{"formula": "K₃BrCl₂F₆", "sg": "C2/m, monoclinic", "xc": "RS-DDH", "calculated bandgap [eV]": 7.68}
{"formula": "FeSi", "sg": "Pm-3m", "case": "-1% biaxial strain in the (110) plane", "lab value": "unstrained FeSi (B20, P213): band gap = 0.06 eV (approximate value)", "xc": "DFT-HSE06", "calculated bandgap [eV]": 0.00}
{"formula": "Pt2Rh", "sg": "I4/mmm", "xc": "DFT-r2SCAN", "calculated bandgap [eV]": 0.00}
{"formula": "rocksalt CsF", "lab value": "band gap = 9.9 eV (rocksalt)", "xc": "evGW0@PBEsol", "calculated bandgap [eV]": 8.89}
{"formula": "Li₂SnI₆ (lithium tin iodide)", "sg": "R-3, rhombohedral", "xc": "RS-DDH", "calculated bandgap [eV]": 2.40}
{"formula": "Cu₄SnGeS₆", "sg": "Cm, monoclinic", "xc": "DFT-HSE06", "calculated bandgap [eV]": 0.70}
{"formula": "Ni₃NCl₂I", "sg": "Pm, monoclinic", "xc": "DFT-HSE06", "remark": "doubtful", "calculated bandgap [eV]": 1.10}
{"formula": "intermetallic ZrTi₂AgIn₂", "sg": "I4/mmm, tetragonal", "xc": "r2SCAN+SOC", "calculated bandgap [eV]": 0.00}
{"formula": "intermetallic Ta₃V", "sg": "Cmcm, orthorhombic", "xc": "DFT-HSE06", "calculated bandgap [eV]": 0.00}
{"formula": "KYSSe", "sg": "R3m, rhombohedral", "xc": "DFT-HSE06", "calculated bandgap [eV]": 2.91}
{"formula": "AuCuF₆ (gold copper fluoride)", "sg": "R-3, rhombohedral", "case": "[0001], [11-20] shear strain component = +4.5%", "xc": "DFT-PBEsol", "remark": "doubtful: the gap is so narrow that the bands may be crossed or inverted", "calculated bandgap [eV]": 0.06}
{"formula": "Si₂Se", "sg": "Cmcm, orthorhombic", "case": "external pressure of 2 GPa", "xc": "optB86b-vdW", "calculated bandgap [eV]": 0.00}
{"formula": "AlSeAt", "sg": "C2/m, monoclinic", "xc": "HSE06+D3(BJ)", "calculated bandgap [eV]": 1.94}
{"formula": "PtIrSi", "sg": "P4/nmm", "xc": "vdW-DF-cx", "calculated bandgap [eV]": 0.00}
{"formula": "Pb₄SSe₂Te", "sg": "Cmmm, orthorhombic", "xc": "DFT-HSE06", "calculated bandgap [eV]": 0.72}
{"formula": "LaPd₂SbAs", "sg": "Cmcm, orthorhombic", "case": "keeping the LaMn₂SbAs lattice", "xc": "DFT-r2SCAN", "calculated bandgap [eV]": 0.00}